First-principles data

fluorite-type Sn2Pt | r²SCAN | ΔEf -0.44 eV atom⁻¹